Relaxed structures from a DFT study of As on O's site at the perfect basal screw dislocation in ZnO (P63mc)

They can include metastable forms and reference structures, such as a clean host or a free molecule. Learned potentials proposed many of the starting structures, and made any amorphous part.

The defect in the dipole's cell (AsO287Zn288, charge +2, net moment 1 μB), relaxed in r2SCAN:
576
Lattice="16.8602 -15.5683 1.6174 16.7856 15.5684 -1.618 0 0 12.941" pbc="T T T"
Zn 10.49 8.123 -0.68
O 23.592 7.475 -0.635
Zn 23.589 5.52 -0.529
O 12.348 7.499 -0.481
Zn 21.727 8.121 -0.463
O 21.735 10.088 -0.458
Zn 12.351 10.733 -0.498
O 21.747 4.863 -0.356
Zn 12.362 5.519 -0.405
O 17.986 7.477 -0.382
Zn 16.118 8.1 -0.385
O 16.122 10.077 -0.395
Zn 17.991 10.697 -0.379
O 16.118 4.887 -0.305
Zn 17.983 5.504 -0.296
O 17.979 12.673 -0.301
Zn 16.116 13.286 -0.301
O 12.339 2.296 -0.19
Zn 21.708 2.897 -0.195
O 17.968 2.284 -0.133
Zn 16.098 2.915 -0.131
O 16.123 -0.303 0.123
Zn 17.983 0.315 0.104
O 21.788 -0.291 0.157
Zn 12.377 0.337 0.195
O 3.936 2.296 0.209
Zn 30.125 2.916 0.245
Zn 16.111 -2.275 0.295
Zn 23.654 0.296 0.25
O 12.379 -2.9 0.39
Zn 21.729 -2.278 0.358
O 10.536 -0.283 0.417
O 23.61 -2.865 0.541
Zn 7.719 2.885 0.453
Zn 23.602 -4.864 0.613
Zn 10.529 -2.243 0.595
As 26.531 1.393 0.62
O 7.715 4.865 0.574
O 10.52 -5.494 0.708
Zn 26.39 5.476 0.729
O 27.351 -5.45 0.89
Zn 27.321 -2.205 0.943
O 9.544 7.483 0.932
Zn 6.807 -4.834 0.986
O 6.801 -2.862 1.02
Zn 9.549 5.498 0.99
Zn 24.529 8.123 0.979
O 24.542 4.845 1.106
O 20.794 7.48 1.15
Zn 13.305 8.111 1.128
O 13.305 10.096 1.096
O 29.161 -2.826 1.219
Zn 4.94 -2.256 1.229
O 9.491 2.268 1.246
O 13.309 4.893 1.208
Zn 20.783 5.514 1.249
O 15.169 7.488 1.229
Zn 18.922 8.103 1.234
O 18.931 10.076 1.234
Zn 15.184 10.687 1.223
Zn 20.793 10.713 1.159
O 27.386 -0.06 1.339
Zn 6.788 0.374 1.289
O 18.927 4.88 1.323
Zn 15.174 5.51 1.309
O 15.172 12.665 1.311
Zn 18.923 13.298 1.316
O 4.948 -0.285 1.434
O 20.775 2.282 1.427
Zn 13.289 2.924 1.427
Zn 24.257 2.966 1.39
O 32.963 -0.307 1.478
Zn 1.194 0.319 1.493
Zn 29.362 0.364 1.476
O 15.153 2.293 1.482
Zn 18.894 2.91 1.482
O 18.932 -0.308 1.722
Zn 15.178 0.323 1.736
Zn 20.785 0.318 1.746
O 15.18 -13.3 1.777
Zn 18.94 -12.652 1.763
O 13.321 -0.298 1.816
Zn 4.882 2.926 1.827
O 18.934 -10.68 1.927
O 15.176 -2.899 1.912
Zn 18.915 -2.285 1.899
O 29.179 2.312 1.903
Zn 15.203 -10.065 1.952
Zn 20.802 -10.055 1.998
O 15.177 -8.098 2.018
Zn 18.923 -7.472 2.003
O 18.924 -5.495 1.989
Zn 15.181 -4.869 2.011
O 20.788 -2.904 1.965
Zn 13.312 -2.265 2.006
O 24.602 -0.28 1.991
Zn 9.55 0.357 2.023
O 6.715 2.274 2.046
O 13.322 -10.699 2.068
O 20.794 -8.079 2.083
Zn 13.319 -7.462 2.126
O 13.315 -5.498 2.122
Zn 20.79 -4.887 2.054
O 24.559 -5.47 2.23
O 9.577 -2.872 2.216
Zn 24.534 -2.28 2.168
Zn 6.756 5.482 2.194
O 9.588 -8.133 2.326
Zn 24.549 -7.464 2.269
Zn 9.592 -4.838 2.323
Zn 27.371 2.953 2.399
O 27.329 4.872 2.365
Zn 26.409 -4.842 2.513
Zn 10.492 8.092 2.547
O 7.741 -5.48 2.604
O 26.402 -2.83 2.555
Zn 7.749 -2.223 2.644
O 10.509 4.881 2.607
O 23.588 7.486 2.595
Zn 23.572 5.54 2.735
O 12.358 7.49 2.745
Zn 12.374 10.66 2.738
O 4.003 -2.883 2.844
Zn 30.173 -2.294 2.848
Zn 12.365 5.51 2.825
Zn 16.117 8.094 2.847
Zn 21.718 8.122 2.769
O 16.124 10.07 2.834
O 21.733 10.09 2.776
O 7.794 -0.253 2.868
Zn 10.487 2.917 2.861
O 16.115 4.884 2.925
O 21.724 4.889 2.875
Zn 17.979 5.506 2.937
O 17.988 7.479 2.851
Zn 17.994 10.693 2.854
O 17.994 12.667 2.931
Zn 16.128 13.274 2.932
O 23.459 2.247 2.972
O 12.339 2.295 3.042
O 2.142 -0.299 3.103
O 30.209 -0.319 3.064
Zn 4.005 0.344 3.057
Zn 26.182 0.291 3.115
Zn 32.081 0.304 3.126
O 17.96 2.284 3.098
Zn 16.089 2.912 3.1
Zn 21.604 2.934 3.088
Zn 17.978 0.313 3.334
O 17.997 -13.284 3.379
Zn 16.141 -12.665 3.388
O 16.117 -0.304 3.355
O 21.686 -0.333 3.392
Zn 12.375 0.335 3.427
O 3.938 2.295 3.443
Zn 17.997 -10.064 3.544
O 17.977 -2.904 3.513
Zn 16.107 -2.276 3.529
Zn 23.484 0.32 3.522
Zn 30.169 2.915 3.528
O 16.124 -10.697 3.569
O 21.746 -10.67 3.614
O 17.983 -8.092 3.62
Zn 16.118 -7.468 3.635
O 16.114 -5.498 3.629
Zn 17.981 -4.879 3.605
O 12.378 -2.9 3.626
Zn 21.702 -2.314 3.596
Zn 12.419 -10.059 3.701
O 12.378 -8.1 3.742
Zn 21.74 -7.479 3.7
O 21.737 -5.494 3.674
Zn 12.383 -4.867 3.74
O 10.534 -0.283 3.652
Zn 7.721 2.881 3.687
Zn 23.595 -4.88 3.849
O 23.584 -2.887 3.781
Zn 10.528 -2.243 3.832
O 7.714 4.862 3.809
O 23.603 -8.102 3.879
Zn 10.521 -7.464 3.947
O 10.521 -5.497 3.941
O 26.287 2.216 3.886
Zn 26.365 5.516 3.991
O 27.36 -5.486 4.112
Zn 6.805 -4.832 4.221
Zn 27.39 -2.334 4.208
Zn 9.551 5.485 4.227
O 9.548 7.471 4.17
Zn 24.516 8.13 4.221
O 6.802 -2.86 4.255
O 24.53 4.857 4.326
O 13.324 10.051 4.341
O 27.429 -0.37 4.407
O 13.307 4.89 4.444
O 20.791 7.488 4.388
Zn 13.313 8.074 4.367
Zn 20.793 10.71 4.397
O 29.238 -2.929 4.457
Zn 4.94 -2.257 4.465
Zn 6.791 0.373 4.526
O 9.494 2.269 4.481
Zn 24.503 2.898 4.524
Zn 15.176 5.498 4.545
Zn 20.771 5.525 4.496
O 15.182 7.474 4.465
Zn 18.917 8.105 4.472
O 18.929 10.076 4.472
Zn 15.192 10.673 4.459
O 15.198 12.647 4.548
O 18.916 4.883 4.559
Zn 18.927 13.293 4.553
O 4.95 -0.284 4.669
O 33.013 -0.322 4.725
Zn 1.228 0.32 4.733
Zn 29.248 0.296 4.682
O 15.149 2.293 4.718
O 20.716 2.267 4.69
Zn 13.284 2.92 4.662
Zn 18.854 2.915 4.732
O 15.214 -13.298 5.019
Zn 18.941 -12.652 4.994
O 18.896 -0.32 4.964
Zn 15.173 0.322 4.968
Zn 20.741 0.309 5.003
O 15.174 -2.902 5.146
Zn 18.896 -2.294 5.138
O 13.315 -0.298 5.05
O 24.642 -0.288 5.1
O 29.156 2.254 5.108
Zn 4.885 2.923 5.061
O 18.933 -10.681 5.162
Zn 15.21 -10.062 5.192
Zn 20.803 -10.06 5.232
Zn 18.922 -7.476 5.238
O 18.915 -5.5 5.224
Zn 15.18 -4.873 5.247
O 20.766 -2.917 5.21
Zn 13.311 -2.265 5.241
O 13.335 -10.696 5.322
O 15.18 -8.095 5.254
O 20.793 -8.084 5.318
Zn 20.782 -4.898 5.293
Zn 9.551 0.357 5.26
O 6.719 2.274 5.282
Zn 13.318 -7.468 5.365
O 13.314 -5.501 5.359
Zn 24.555 -2.292 5.383
Zn 6.757 5.473 5.433
Zn 24.543 -7.502 5.5
O 24.541 -5.516 5.457
O 9.578 -2.875 5.453
Zn 27.333 2.89 5.462
O 9.581 -8.097 5.569
Zn 9.592 -4.844 5.558
O 27.322 4.84 5.588
Zn 26.398 -4.93 5.742
O 7.736 -5.473 5.842
O 26.374 -2.946 5.78
O 10.508 4.879 5.848
O 23.585 7.468 5.832
Zn 10.497 8.074 5.79
Zn 7.749 -2.225 5.881
Zn 23.576 5.503 5.946
Zn 26.382 0.307 5.958
O 12.364 7.479 5.99
Zn 21.723 8.117 6.009
O 21.732 10.087 6.015
Zn 12.388 10.633 5.968
O 4.008 -2.886 6.081
Zn 30.199 -2.308 6.071
O 7.795 -0.254 6.105
O 23.509 2.239 6.107
Zn 10.487 2.915 6.101
O 21.719 4.881 6.108
Zn 12.368 5.499 6.067
O 17.989 7.478 6.09
Zn 16.117 8.088 6.086
O 16.126 10.063 6.077
Zn 17.994 10.692 6.092
O 30.237 -0.337 6.249
O 16.11 4.882 6.166
Zn 17.973 5.507 6.179
O 17.998 12.665 6.171
Zn 16.132 13.273 6.168
O 2.158 -0.304 6.348
Zn 4.016 0.345 6.298
Zn 32.087 0.304 6.341
O 12.342 2.298 6.283
O 17.938 2.28 6.347
Zn 16.072 2.912 6.344
Zn 21.666 2.917 6.285
O 18.015 -13.284 6.618
Zn 16.162 -12.661 6.634
O 16.096 -0.308 6.594
O 21.732 -0.328 6.601
Zn 17.951 0.312 6.574
Zn 12.378 0.336 6.666
Zn 23.563 0.316 6.661
O 3.95 2.295 6.682
Zn 30.139 2.886 6.714
O 16.133 -10.695 6.809
Zn 18.004 -10.063 6.783
Zn 17.977 -4.884 6.842
O 17.966 -2.91 6.755
Zn 16.099 -2.279 6.766
Zn 21.706 -2.309 6.82
O 21.746 -10.672 6.85
Zn 12.398 -10.07 6.942
O 17.985 -8.091 6.858
Zn 16.118 -7.472 6.875
Zn 21.74 -7.489 6.936
O 16.109 -5.501 6.867
O 21.733 -5.507 6.91
O 12.38 -2.899 6.863
O 10.536 -0.283 6.889
Zn 7.72 2.883 6.928
O 12.375 -8.107 6.981
Zn 12.385 -4.866 6.977
O 23.578 -2.907 6.985
O 26.288 2.128 7.013
O 23.603 -8.111 7.123
Zn 23.592 -4.897 7.068
Zn 10.529 -2.243 7.067
O 7.715 4.865 7.051
Zn 10.522 -7.458 7.19
O 10.522 -5.492 7.181
Zn 26.37 5.487 7.204
O 27.367 -5.505 7.36
Zn 27.406 -2.415 7.363
O 27.505 -0.438 7.377
O 9.549 7.477 7.416
Zn 24.519 8.12 7.446
Zn 6.802 -4.83 7.46
O 6.801 -2.858 7.493
Zn 9.552 5.49 7.469
O 24.535 4.827 7.554
O 20.789 7.483 7.625
Zn 13.312 8.077 7.612
O 13.321 10.056 7.594
Zn 20.79 10.709 7.634
O 29.256 -2.957 7.68
Zn 4.937 -2.257 7.704
O 9.493 2.27 7.72
Zn 24.507 2.858 7.685
O 13.308 4.893 7.69
Zn 20.77 5.517 7.724
O 15.181 7.475 7.708
Zn 18.918 8.103 7.711
O 18.926 10.076 7.713
Zn 15.192 10.672 7.696
Zn 6.791 0.372 7.764
O 18.915 4.88 7.795
Zn 15.179 5.5 7.79
O 15.194 12.648 7.785
Zn 18.921 13.294 7.795
O 4.95 -0.286 7.913
Zn 29.284 0.266 7.861
O 20.736 2.268 7.895
Zn 13.285 2.923 7.907
O 33.01 -0.323 7.956
Zn 1.227 0.317 7.967
O 15.15 2.294 7.968
Zn 18.871 2.911 7.957
O 15.206 -13.298 8.245
Zn 18.956 -12.65 8.232
O 18.894 -0.322 8.186
Zn 15.176 0.324 8.217
Zn 20.739 0.307 8.191
O 13.318 -0.296 8.291
O 24.577 -0.333 8.3
O 29.154 2.219 8.322
Zn 4.886 2.928 8.304
O 18.938 -10.68 8.401
Zn 15.198 -10.072 8.426
O 15.175 -2.902 8.389
O 20.771 -2.922 8.435
Zn 18.902 -2.296 8.369
Zn 20.807 -10.06 8.471
O 15.178 -8.103 8.492
Zn 18.924 -7.475 8.476
O 18.915 -5.5 8.462
Zn 15.18 -4.874 8.485
Zn 20.784 -4.901 8.526
Zn 13.312 -2.263 8.479
Zn 9.552 0.358 8.496
O 6.718 2.274 8.521
O 13.33 -10.722 8.552
O 20.794 -8.085 8.558
Zn 13.318 -7.473 8.599
O 13.315 -5.505 8.596
Zn 24.521 -2.344 8.598
Zn 27.311 2.836 8.559
Zn 24.547 -7.495 8.735
O 24.547 -5.506 8.688
O 9.577 -2.872 8.688
Zn 6.759 5.49 8.674
O 9.583 -8.119 8.804
Zn 9.589 -4.839 8.793
Zn 26.393 0.065 8.834
O 27.318 4.789 8.813
Zn 26.401 -4.907 8.971
O 26.38 -2.906 8.99
Zn 10.491 8.11 9.031
O 7.738 -5.481 9.075
Zn 7.749 -2.223 9.117
O 10.509 4.883 9.087
Zn 23.57 5.505 9.147
O 23.586 7.469 9.061
O 12.354 7.497 9.233
Zn 21.723 8.114 9.242
O 21.732 10.084 9.25
Zn 12.378 10.668 9.204
O 4.002 -2.887 9.319
Zn 30.194 -2.319 9.294
O 7.797 -0.253 9.342
O 23.516 2.251 9.318
Zn 10.486 2.92 9.339
O 21.719 4.879 9.34
Zn 12.364 5.516 9.307
O 17.988 7.476 9.33
Zn 16.118 8.095 9.327
O 16.12 10.071 9.322
Zn 17.99 10.695 9.331
O 16.12 4.883 9.407
Zn 17.985 5.503 9.421
O 17.981 12.67 9.41
Zn 16.115 13.276 9.409
O 30.223 -0.344 9.472
Zn 4.004 0.345 9.537
O 12.338 2.297 9.521
Zn 21.658 2.917 9.496
O 2.143 -0.302 9.594
Zn 32.079 0.296 9.566
O 17.968 2.28 9.587
Zn 16.097 2.911 9.583
O 18.022 -13.287 9.848
Zn 16.171 -12.661 9.848
O 16.122 -0.303 9.834
O 21.665 -0.343 9.81
Zn 17.986 0.309 9.819
Zn 23.474 0.319 9.814
Zn 12.377 0.338 9.904
O 3.941 2.296 9.919
Zn 30.188 2.895 9.876
O 16.133 -10.696 10.041
Zn 18.003 -10.062 10.018
O 17.979 -2.903 9.996
Zn 16.11 -2.276 10.003
Zn 21.706 -2.316 10.049
O 21.75 -10.666 10.09
O 17.986 -8.09 10.097
Zn 16.119 -7.472 10.108
O 16.115 -5.501 10.104
O 21.73 -5.502 10.149
Zn 17.982 -4.879 10.081
O 12.379 -2.898 10.098
O 10.536 -0.282 10.125
Zn 12.384 -10.083 10.161
O 12.371 -8.119 10.214
Zn 21.738 -7.484 10.175
Zn 12.384 -4.863 10.209
O 23.577 -2.925 10.222
O 26.261 2.237 10.232
Zn 7.719 2.888 10.163
Zn 23.593 -4.908 10.308
Zn 10.528 -2.243 10.303
O 7.717 4.869 10.286
O 23.608 -8.091 10.366
Zn 10.523 -7.455 10.414
O 10.522 -5.492 10.413
O 27.445 -0.383 10.439
Zn 26.358 5.505 10.399
O 27.353 -5.461 10.606
Zn 27.381 -2.365 10.6
O 9.547 7.49 10.649
Zn 6.803 -4.835 10.693
O 6.8 -2.862 10.727
Zn 9.55 5.503 10.702
Zn 24.515 8.116 10.679
O 24.523 4.88 10.786
O 13.301 10.096 10.838
O 29.23 -2.912 10.916
Zn 4.939 -2.257 10.938
Zn 24.45 2.94 10.893
O 13.308 4.895 10.921
O 15.168 7.487 10.941
O 20.796 7.478 10.863
Zn 13.304 8.111 10.851
Zn 18.925 8.104 10.945
O 18.93 10.076 10.945
Zn 15.179 10.69 10.935
Zn 20.793 10.711 10.867
Zn 6.788 0.374 10.997
O 9.491 2.27 10.955
O 18.935 4.873 11.034
Zn 15.174 5.51 11.021
Zn 20.791 5.511 10.968
O 15.155 12.673 11.026
Zn 18.922 13.297 11.026
O 4.948 -0.286 11.146
Zn 29.243 0.27 11.055
O 20.792 2.263 11.144
Zn 13.289 2.926 11.138
O 32.97 -0.317 11.206
Zn 1.197 0.317 11.208
O 15.153 2.294 11.197
Zn 18.911 2.901 11.196
O 18.94 -0.309 11.438
Zn 15.18 0.325 11.447
Zn 26.095 0.537 11.418
O 15.234 -13.306 11.464
Zn 18.943 -12.654 11.475
O 13.322 -0.296 11.524
O 24.398 -0.344 11.454
Zn 20.804 0.295 11.466
O 29.257 2.224 11.512
Zn 4.884 2.929 11.538
Zn 27.519 2.988 11.53
O 18.936 -10.682 11.637
O 15.177 -2.9 11.621
Zn 18.915 -2.285 11.609
Zn 15.2 -10.07 11.656
Zn 20.803 -10.057 11.708
O 15.176 -8.103 11.725
Zn 18.925 -7.469 11.712
O 18.926 -5.492 11.699
Zn 15.181 -4.871 11.718
O 20.792 -2.897 11.689
Zn 13.314 -2.263 11.713
Zn 9.55 0.359 11.731
O 13.324 -10.722 11.776
O 20.794 -8.081 11.796
Zn 13.318 -7.467 11.823
O 13.315 -5.502 11.827
Zn 20.791 -4.881 11.767
Zn 24.523 -2.308 11.823
O 6.715 2.274 11.754
O 24.563 -5.465 11.937
O 9.576 -2.874 11.923
Zn 6.759 5.495 11.904
O 9.586 -8.112 12.032
Zn 24.553 -7.461 11.978
Zn 9.589 -4.842 12.028
O 27.32 4.818 12.029
Zn 26.41 -4.832 12.223
O 7.738 -5.485 12.309
O 26.4 -2.801 12.261
O 10.509 4.883 12.316
Zn 7.749 -2.224 12.35
Zn 30.159 -2.288 12.542
O 4.001 -2.885 12.552
O 7.795 -0.254 12.575
O 23.642 2.272 12.623
Zn 10.487 2.92 12.57
O 30.112 -0.3 12.732
O 2.138 -0.3 12.82
Zn 4 0.345 12.767
Zn 32.02 0.303 12.805
O 17.999 -13.286 13.089
Zn 16.141 -12.669 13.102
O 17.98 -2.9 13.226
O 16.124 -10.7 13.275
O 21.751 -10.666 13.324
Zn 17.996 -10.064 13.251
O 17.983 -8.091 13.328
Zn 16.117 -7.469 13.341
O 16.116 -5.498 13.336
Zn 17.982 -4.875 13.314
Zn 12.418 -10.045 13.393
O 12.373 -8.098 13.446
Zn 21.744 -7.473 13.408
O 21.749 -5.488 13.382
Zn 12.383 -4.866 13.443
O 23.609 -8.086 13.594
Zn 10.515 -7.458 13.653
